## Y4Bi2S9 (C2/m), neutral S vacancy
HSE06+D3 results
change of the net moment by a vacancy: 0.00 μB